{"formula": "CuAu-type NiPt", "xc": "r²SCAN", "remark": "doubtful: it includes the strain energy of another functional's geometry", "heat of formation [eV per atom]": -0.1, "observed": "Pt0.5Ni0.5 (alloy, Fm-3m): formation enthalpy = -9.264 kJ/mol, or -0.09601 eV/atom (298 K, solid solution, from solid Pt and Ni)"}
{"formula": "TiVS4", "sg": "P-3m1", "xc": "PBE+D3(BJ)", "heat of formation [eV per atom]": -1.2}
{"formula": "tetragonal Mg4CuS5", "sg": "I4/mmm, no. 139", "xc": "SevenNet-0 (machine-learned potential)", "heat of formation [eV per atom]": -1.1}
{"formula": "tetragonal BaSnO2", "sg": "P4mm, no. 99", "xc": "LDA", "remark": "doubtful: it includes the strain energy of another functional's geometry", "heat of formation [eV per atom]": -2.1}
{"formula": "rhombohedral AuCu5Cl6", "sg": "R3, no. 146", "xc": "PBEsol+D3", "remark": "doubtful: it includes the strain energy of another functional's geometry", "heat of formation [eV per atom]": -0.3}
{"formula": "CuSb4", "sg": "Ccce", "xc": "TPSS", "remark": "doubtful: it includes the strain energy of another functional's geometry", "heat of formation [eV per atom]": 0.1}
{"formula": "hexagonal InGaTe2", "sg": "P-6m2, no. 187", "xc": "LDA", "heat of formation [eV per atom]": -0.3}
{"formula": "monoclinic Co3Pd", "sg": "C2/m, no. 12", "xc": "PBEsol", "heat of formation [eV per atom]": 0.1}
{"formula": "monoclinic Mo4S5SeTe2", "sg": "Cm, no. 8", "xc": "PBE+rVV10L", "remark": "doubtful: it includes the strain energy of another functional's geometry", "heat of formation [eV per atom]": -0.7}
{"formula": "hexagonal TaNbC2", "sg": "P-6m2, no. 187", "xc": "SevenNet-0 (machine-learned potential)", "heat of formation [eV per atom]": -0.4}
{"formula": "PtCu2Co2", "sg": "R3m", "xc": "PET-OMat-S (machine-learned potential)", "heat of formation [eV per atom]": 0.1}
{"formula": "tetragonal MgTaNbO6", "sg": "P-421m, no. 113", "xc": "SevenNet-l3i5+D3(BJ) (machine-learned potential)", "heat of formation [eV per atom]": -2.8}